Relaxed structures from a DFT study of acetylacetone (enol) adsorbed on β-Si3N4(0001) with 6.0 Si-H and 6.0 NH per nm²

They can include metastable forms and reference structures, such as a clean host or a free molecule. Learned potentials proposed many of the starting structures, and made any amorphous part.

A slab (C5H44N60O2Si45), relaxed in r2SCAN+rVV10 with the first 60 atoms held:
156
Lattice="13.1581 0 0 -6.5791 11.3953 0 0 0 29" pbc="T T F"
H 10.907 0.976 5
H 6.859 1.361 5
H 1.971 1.461 5
H 4.328 4.775 5
H 0.28 5.159 5
H 8.55 5.26 5
H -2.251 8.573 5
H 6.859 8.957 5
H 1.971 9.058 5
H 4.546 1.866 5.36
H -0.657 2.727 5.36
H 9.268 3.005 5.359
H -2.033 5.664 5.36
H 5.922 6.525 5.36
H 2.689 6.803 5.359
H 4.546 9.463 5.36
H -0.657 10.323 5.36
H -3.89 10.602 5.359
N 8.772 0 6.197
Si 10.487 0.212 6.197
Si 7.731 1.379 6.197
Si 1.52 2.207 6.197
N -0.203 2.392 6.197
N 4.609 2.426 6.197
N 8.752 2.779 6.197
N 2.193 3.798 6.197
Si 3.908 4.011 6.197
Si 1.152 5.177 6.197
Si 8.099 6.006 6.197
N -1.97 6.225 6.197
N 6.376 6.191 6.197
N 2.173 6.577 6.197
N -4.386 7.597 6.197
Si -2.672 7.809 6.197
Si 7.731 8.975 6.197
Si 1.52 9.804 6.197
N -0.203 9.989 6.197
N 4.609 10.023 6.197
N -4.406 10.375 6.197
N 4.386 0 7.649
N 10.985 1.02 7.649
N 1.97 1.372 7.649
N 6.782 1.406 7.649
Si 5.059 1.591 7.649
Si -1.152 2.42 7.649
Si 9.251 3.586 7.649
N -2.193 3.799 7.649
N 4.406 4.818 7.649
N 0.203 5.205 7.649
N 8.549 5.171 7.649
Si -1.52 5.389 7.649
Si 5.427 6.218 7.649
Si 2.672 7.384 7.649
N 4.386 7.597 7.649
N -2.173 8.617 7.649
N 1.97 8.969 7.649
N 6.782 9.003 7.649
Si 5.059 9.188 7.649
Si -1.152 10.017 7.649
Si -3.908 11.183 7.649
N 8.773 -0.001 9.11
Si 10.488 0.201 9.094
Si 7.738 1.384 9.095
Si 1.509 2.212 9.092
N -0.219 2.393 9.103
N 4.616 2.414 9.104
N 8.759 2.791 9.103
N 2.193 3.799 9.113
Si 3.91 4 9.094
Si 1.161 5.185 9.094
Si 8.088 6.01 9.094
N -1.964 6.21 9.103
N 6.36 6.192 9.104
N 2.181 6.591 9.104
N -4.387 7.596 9.113
Si -2.67 7.798 9.092
Si 7.739 8.983 9.095
Si 1.509 9.808 9.095
N -0.218 9.989 9.106
N 4.618 10.01 9.104
N -4.399 10.388 9.103
N 10.964 1.019 10.534
N 1.982 1.39 10.529
N 6.792 1.382 10.533
N 4.377 4.828 10.531
N 0.213 5.184 10.534
N 8.56 5.189 10.535
N -2.196 8.618 10.529
N 1.983 8.99 10.536
N 6.794 8.987 10.537
Si 5.076 1.59 10.57
Si -1.162 2.403 10.566
Si 9.24 3.599 10.569
Si -1.504 5.384 10.565
Si 5.416 6.206 10.567
Si 2.662 7.403 10.568
Si 5.078 9.19 10.57
Si -1.16 10.002 10.574
Si -3.912 11.199 10.566
N 4.386 0 10.675
N 10.963 3.795 10.681
N 4.386 7.6 10.685
N -0.144 2.366 11.949
N 4.607 2.496 11.945
N -1.979 6.282 11.947
Si 10.47 0.253 12.007
Si 7.696 1.343 12.009
Si 1.562 2.195 12
N 8.696 2.738 11.951
Si 3.901 4.051 12.004
Si 1.122 5.147 12.006
Si 8.139 5.996 12.007
N 6.434 6.164 11.952
N 2.117 6.541 11.952
Si -2.677 7.847 12
Si 7.706 8.95 12.008
Si 1.549 9.792 12.012
N -0.153 9.956 11.962
N 4.608 10.09 11.956
N -4.453 10.343 11.956
N 2.194 3.798 12.168
N -4.384 7.599 12.169
N 2.191 11.391 12.159
H 4.637 1.994 12.824
H -0.6 2.69 12.791
H 9.198 2.975 12.796
H -2.038 5.724 12.789
H 5.976 6.483 12.795
H 2.622 6.778 12.796
H 4.526 9.524 12.79
H -0.626 10.178 12.833
H -3.932 10.578 12.792
H -2.189 8.628 13.149
H 10.94 1.043 13.168
H 1.997 1.385 13.158
H 6.784 1.366 13.172
H 4.368 4.836 13.171
H 0.208 5.161 13.173
H 8.583 5.196 13.172
H 2.002 8.99 13.173
H 6.794 8.966 13.178
H 4.938 0.69 14.8
O 4.54 1.639 14.933
H 2.435 3.213 14.871
H -3.871 8.676 14.874
O -1.69 10.604 14.855
C -2.802 10.432 15.423
C 3.37 1.424 15.496
C -3.273 9.04 15.716
C 2.95 0.143 15.77
C 2.59 2.65 15.796
H -2.419 8.373 15.825
H 1.629 2.411 16.244
H -4.589 11.376 16.238
H 3.162 3.291 16.471
H -3.902 9.012 16.606

A slab (C5H44N60O2Si45), relaxed in r2SCAN+rVV10 with the first 60 atoms held:
156
Lattice="13.1581 0 0 -6.5791 11.3953 0 0 0 29" pbc="T T F"
H 10.907 0.976 5
H 6.859 1.361 5
H 1.971 1.461 5
H 4.328 4.775 5
H 0.28 5.159 5
H 8.55 5.26 5
H -2.251 8.573 5
H 6.859 8.957 5
H 1.971 9.058 5
H 4.546 1.866 5.36
H -0.657 2.727 5.36
H 9.268 3.005 5.359
H -2.033 5.664 5.36
H 5.922 6.525 5.36
H 2.689 6.803 5.359
H 4.546 9.463 5.36
H -0.657 10.323 5.36
H -3.89 10.602 5.359
N 8.772 0 6.197
Si 10.487 0.212 6.197
Si 7.731 1.379 6.197
Si 1.52 2.207 6.197
N -0.203 2.392 6.197
N 4.609 2.426 6.197
N 8.752 2.779 6.197
N 2.193 3.798 6.197
Si 3.908 4.011 6.197
Si 1.152 5.177 6.197
Si 8.099 6.006 6.197
N -1.97 6.225 6.197
N 6.376 6.191 6.197
N 2.173 6.577 6.197
N -4.386 7.597 6.197
Si -2.672 7.809 6.197
Si 7.731 8.975 6.197
Si 1.52 9.804 6.197
N -0.203 9.989 6.197
N 4.609 10.023 6.197
N -4.406 10.375 6.197
N 4.386 0 7.649
N 10.985 1.02 7.649
N 1.97 1.372 7.649
N 6.782 1.406 7.649
Si 5.059 1.591 7.649
Si -1.152 2.42 7.649
Si 9.251 3.586 7.649
N -2.193 3.799 7.649
N 4.406 4.818 7.649
N 0.203 5.205 7.649
N 8.549 5.171 7.649
Si -1.52 5.389 7.649
Si 5.427 6.218 7.649
Si 2.672 7.384 7.649
N 4.386 7.597 7.649
N -2.173 8.617 7.649
N 1.97 8.969 7.649
N 6.782 9.003 7.649
Si 5.059 9.188 7.649
Si -1.152 10.017 7.649
Si -3.908 11.183 7.649
N 8.773 0.001 9.113
Si 10.49 0.2 9.096
Si 7.741 1.386 9.094
Si 1.508 2.212 9.094
N -0.22 2.393 9.105
N 4.615 2.412 9.103
N 8.762 2.792 9.104
N 2.192 3.799 9.114
Si 3.909 3.999 9.092
Si 1.16 5.186 9.095
Si 8.088 6.009 9.095
N -1.962 6.21 9.105
N 6.361 6.189 9.101
N 2.181 6.589 9.101
N -4.386 7.597 9.111
Si -2.67 7.797 9.094
Si 7.739 8.983 9.094
Si 1.51 9.808 9.094
N -0.218 9.99 9.103
N 4.616 10.009 9.103
N -4.398 10.389 9.103
N 10.969 1.013 10.54
N 1.983 1.393 10.535
N 6.794 1.389 10.534
N 4.387 4.816 10.53
N 0.217 5.193 10.54
N 8.554 5.189 10.539
N -2.194 8.616 10.534
N 1.978 8.985 10.533
N 6.792 8.989 10.533
Si 5.079 1.588 10.565
Si -1.162 2.402 10.571
Si 9.241 3.604 10.57
Si -1.501 5.389 10.571
Si 5.418 6.203 10.564
Si 2.667 7.401 10.563
Si 5.076 9.185 10.569
Si -1.161 10 10.567
Si -3.914 11.2 10.567
N 4.387 -0.001 10.679
N -2.193 3.798 10.687
N 4.387 7.595 10.667
N 4.603 2.485 11.949
Si 10.479 0.238 12.012
Si 7.704 1.345 12.006
Si 1.563 2.2 12.008
N -0.142 2.368 11.954
N 8.701 2.74 11.954
Si 3.904 4.048 12.002
Si 1.133 5.158 12.009
Si 8.127 6.001 12.012
N 6.424 6.168 11.954
N -1.977 6.29 11.955
N 2.14 6.543 11.954
Si -2.689 7.851 12.006
Si 7.7 8.952 12.007
Si 1.559 9.789 12.01
N -0.147 9.962 11.951
N 4.593 10.068 11.961
N -4.454 10.341 11.951
N 2.198 3.803 12.172
N 8.767 7.6 12.156
N 2.194 11.392 12.162
H 4.547 1.927 12.791
H -0.598 2.697 12.795
H 9.243 2.942 12.784
H -2.05 5.727 12.792
H 5.96 6.544 12.772
H 2.702 6.764 12.768
H 4.49 9.483 12.784
H -0.604 10.284 12.794
H -3.946 10.572 12.794
H 10.948 1.032 13.172
H 2.008 1.399 13.172
H 6.786 1.361 13.169
H 4.391 4.822 13.162
H 0.216 5.173 13.175
H 8.585 5.194 13.168
H -2.217 8.637 13.17
H 1.997 8.988 13.174
H 6.781 8.989 13.161
O 4.552 7.481 14.471
H 6.12 7.515 14.713
H 2.591 5.243 14.82
H 2.149 6.953 15.015
O 6.962 7.1 15.094
C 4.235 6.528 15.227
C 2.791 6.157 15.389
H 8.286 4.881 15.653
C 6.553 6.069 15.806
C 5.221 5.763 15.922
C 7.65 5.296 16.438
H 2.556 5.944 16.432
H 4.92 4.92 16.527
H 8.274 5.962 17.038
H 7.267 4.489 17.058

A slab (C5H44N60O2Si45), relaxed in r2SCAN+rVV10 with the first 60 atoms held:
156
Lattice="13.1581 0 0 -6.5791 11.3953 0 0 0 29" pbc="T T F"
H 10.907 0.976 5
H 6.859 1.361 5
H 1.971 1.461 5
H 4.328 4.775 5
H 0.28 5.159 5
H 8.55 5.26 5
H -2.251 8.573 5
H 6.859 8.957 5
H 1.971 9.058 5
H 4.546 1.866 5.36
H -0.657 2.727 5.36
H 9.268 3.005 5.359
H -2.033 5.664 5.36
H 5.922 6.525 5.36
H 2.689 6.803 5.359
H 4.546 9.463 5.36
H -0.657 10.323 5.36
H -3.89 10.602 5.359
N 8.772 0 6.197
Si 10.487 0.212 6.197
Si 7.731 1.379 6.197
Si 1.52 2.207 6.197
N -0.203 2.392 6.197
N 4.609 2.426 6.197
N 8.752 2.779 6.197
N 2.193 3.798 6.197
Si 3.908 4.011 6.197
Si 1.152 5.177 6.197
Si 8.099 6.006 6.197
N -1.97 6.225 6.197
N 6.376 6.191 6.197
N 2.173 6.577 6.197
N -4.386 7.597 6.197
Si -2.672 7.809 6.197
Si 7.731 8.975 6.197
Si 1.52 9.804 6.197
N -0.203 9.989 6.197
N 4.609 10.023 6.197
N -4.406 10.375 6.197
N 4.386 0 7.649
N 10.985 1.02 7.649
N 1.97 1.372 7.649
N 6.782 1.406 7.649
Si 5.059 1.591 7.649
Si -1.152 2.42 7.649
Si 9.251 3.586 7.649
N -2.193 3.799 7.649
N 4.406 4.818 7.649
N 0.203 5.205 7.649
N 8.549 5.171 7.649
Si -1.52 5.389 7.649
Si 5.427 6.218 7.649
Si 2.672 7.384 7.649
N 4.386 7.597 7.649
N -2.173 8.617 7.649
N 1.97 8.969 7.649
N 6.782 9.003 7.649
Si 5.059 9.188 7.649
Si -1.152 10.017 7.649
Si -3.908 11.183 7.649
N 8.772 0 9.112
Si 10.488 0.2 9.094
Si 7.74 1.385 9.092
Si 1.509 2.211 9.093
N -0.219 2.394 9.103
N 4.616 2.413 9.103
N 8.76 2.791 9.103
N 2.193 3.799 9.114
Si 3.91 3.999 9.095
Si 1.16 5.185 9.095
Si 8.088 6.011 9.094
N -1.962 6.213 9.104
N 6.36 6.189 9.104
N 2.183 6.589 9.104
N -4.387 7.597 9.11
Si -2.67 7.8 9.095
Si 7.739 8.983 9.095
Si 1.509 9.807 9.095
N -0.218 9.989 9.104
N 4.618 10.01 9.104
N -4.399 10.389 9.105
N 10.962 1.022 10.533
N 1.98 1.391 10.531
N 6.791 1.387 10.53
N 4.387 4.814 10.538
N 0.213 5.184 10.535
N 8.559 5.189 10.534
N -2.201 8.621 10.533
N 1.994 8.99 10.531
N 6.794 8.982 10.536
Si 5.075 1.587 10.566
Si -1.165 2.408 10.564
Si 9.241 3.603 10.566
Si -1.503 5.392 10.569
Si 5.42 6.201 10.57
Si 2.666 7.401 10.567
Si 5.079 9.187 10.568
Si -1.161 10.002 10.572
Si -3.916 11.197 10.571
N 4.385 0 10.675
N -2.195 3.802 10.68
N 4.389 7.595 10.685
N -0.151 2.371 11.949
N 8.7 2.739 11.948
N -0.142 9.953 11.946
Si 10.474 0.253 12.005
Si 7.698 1.347 12.002
Si 1.552 2.194 12.002
N 4.6 2.481 11.956
Si 3.898 4.044 12.008
Si 1.123 5.147 12.008
Si 8.142 5.999 12.007
N 6.435 6.159 11.956
N -1.976 6.294 11.951
N 2.122 6.539 11.951
Si -2.683 7.857 12.01
Si 7.704 8.953 12.011
Si 1.556 9.788 12.007
N 4.607 10.09 11.952
N -4.461 10.347 11.959
N 2.193 3.795 12.171
N -4.387 7.601 12.16
N 2.192 11.393 12.165
H 4.51 1.897 12.779
H -0.606 2.699 12.79
H 9.202 2.978 12.793
H -2.017 5.742 12.798
H 5.984 6.509 12.791
H 2.618 6.784 12.798
H 4.547 9.53 12.793
H -0.583 10.167 12.834
H -4.006 10.633 12.819
H 10.942 1.037 13.172
H 1.981 1.387 13.16
H 6.784 1.379 13.161
H 4.368 4.827 13.176
H 0.208 5.164 13.173
H 8.591 5.197 13.169
H -2.21 8.639 13.172
H 2.01 8.991 13.169
H 6.786 8.964 13.173
H -1.995 10.891 14.733
O 3.79 0.161 14.808
H 3.017 2.742 14.774
H 8.471 0.169 14.875
O -0.589 10.48 14.901
C 6.457 0.092 15.497
C 4.298 1.19 15.457
C 3.354 2.305 15.719
C 7.917 0.113 15.818
C 5.622 1.196 15.833
H 2.462 1.921 16.218
H 6.028 2.052 16.349
H 3.816 3.079 16.326
H 1.618 10.568 16.294
H 8.196 0.953 16.451

A slab (C5H44N60O2Si45), relaxed in r2SCAN+rVV10 with the first 60 atoms held:
156
Lattice="13.1581 0 0 -6.5791 11.3953 0 0 0 29" pbc="T T F"
H 10.907 0.976 5
H 6.859 1.361 5
H 1.971 1.461 5
H 4.328 4.775 5
H 0.28 5.159 5
H 8.55 5.26 5
H -2.251 8.573 5
H 6.859 8.957 5
H 1.971 9.058 5
H 4.546 1.866 5.36
H -0.657 2.727 5.36
H 9.268 3.005 5.359
H -2.033 5.664 5.36
H 5.922 6.525 5.36
H 2.689 6.803 5.359
H 4.546 9.463 5.36
H -0.657 10.323 5.36
H -3.89 10.602 5.359
N 8.772 0 6.197
Si 10.487 0.212 6.197
Si 7.731 1.379 6.197
Si 1.52 2.207 6.197
N -0.203 2.392 6.197
N 4.609 2.426 6.197
N 8.752 2.779 6.197
N 2.193 3.798 6.197
Si 3.908 4.011 6.197
Si 1.152 5.177 6.197
Si 8.099 6.006 6.197
N -1.97 6.225 6.197
N 6.376 6.191 6.197
N 2.173 6.577 6.197
N -4.386 7.597 6.197
Si -2.672 7.809 6.197
Si 7.731 8.975 6.197
Si 1.52 9.804 6.197
N -0.203 9.989 6.197
N 4.609 10.023 6.197
N -4.406 10.375 6.197
N 4.386 0 7.649
N 10.985 1.02 7.649
N 1.97 1.372 7.649
N 6.782 1.406 7.649
Si 5.059 1.591 7.649
Si -1.152 2.42 7.649
Si 9.251 3.586 7.649
N -2.193 3.799 7.649
N 4.406 4.818 7.649
N 0.203 5.205 7.649
N 8.549 5.171 7.649
Si -1.52 5.389 7.649
Si 5.427 6.218 7.649
Si 2.672 7.384 7.649
N 4.386 7.597 7.649
N -2.173 8.617 7.649
N 1.97 8.969 7.649
N 6.782 9.003 7.649
Si 5.059 9.188 7.649
Si -1.152 10.017 7.649
Si -3.908 11.183 7.649
N 8.771 0 9.114
Si 10.488 0.201 9.093
Si 7.739 1.388 9.095
Si 1.508 2.211 9.096
N -0.218 2.391 9.101
N 4.616 2.412 9.105
N 8.759 2.791 9.101
N 2.192 3.798 9.111
Si 3.908 3.999 9.094
Si 1.159 5.185 9.095
Si 8.088 6.01 9.094
N -1.963 6.211 9.103
N 6.36 6.192 9.103
N 2.181 6.591 9.104
N -4.385 7.598 9.113
Si -2.668 7.797 9.095
Si 7.741 8.983 9.094
Si 1.508 9.809 9.094
N -0.22 9.99 9.105
N 4.615 10.009 9.103
N -4.397 10.389 9.105
N 10.965 1.018 10.531
N 1.975 1.391 10.539
N 6.795 1.396 10.538
N 4.384 4.818 10.534
N 0.212 5.191 10.533
N 8.556 5.187 10.533
N -2.189 8.61 10.54
N 1.982 8.989 10.535
N 6.793 8.986 10.534
Si 5.077 1.591 10.571
Si -1.162 2.405 10.564
Si 9.245 3.603 10.563
Si -1.505 5.387 10.569
Si 5.417 6.203 10.567
Si 2.664 7.401 10.567
Si 5.078 9.185 10.565
Si -1.163 9.999 10.57
Si -3.918 11.201 10.57
N 4.386 -0.001 10.687
N -2.193 3.797 10.667
N 4.386 7.597 10.68
Si 10.48 0.251 12.003
Si 7.711 1.361 12.008
Si 1.548 2.202 12.013
N -0.155 2.367 11.953
N 4.601 2.492 11.954
N 8.718 2.745 11.953
Si 3.889 4.053 12.007
Si 1.119 5.153 12.008
Si 8.137 5.991 12.01
N 6.431 6.164 11.951
N -1.988 6.269 11.961
N 2.123 6.542 11.951
Si -2.681 7.835 12.012
Si 7.703 8.942 12.007
Si 1.562 9.797 12.008
N -0.144 9.964 11.954
N 4.602 10.083 11.95
N -4.458 10.338 11.955
N 8.775 0.005 12.171
N 2.187 3.801 12.158
N 8.771 7.594 12.162
H 4.524 1.928 12.79
H -0.619 2.734 12.775
H 9.283 2.968 12.765
H -2.104 5.682 12.78
H 5.974 6.488 12.793
H 2.63 6.774 12.795
H 4.544 9.524 12.791
H -0.599 10.295 12.794
H -3.917 10.541 12.785
H 10.962 1.027 13.165
H 2.004 1.396 13.171
H 6.792 1.375 13.171
H 4.361 4.839 13.17
H 0.2 5.187 13.163
H 8.573 5.191 13.173
H -2.211 8.629 13.171
H 2.007 8.996 13.172
H 6.785 8.959 13.17
O 10.977 3.705 14.441
H -0.62 3.708 14.706
H 8.973 1.502 14.827
H 8.55 3.226 14.94
O 0.209 3.279 15.102
C 10.628 2.779 15.214
C 9.174 2.438 15.359
H 1.49 1.069 15.721
C -0.234 2.275 15.833
C 11.584 2.009 15.943
H 8.917 2.272 16.406
C 0.837 1.487 16.491
H 11.253 1.187 16.561
H 0.428 0.682 17.096
H 1.451 2.142 17.111
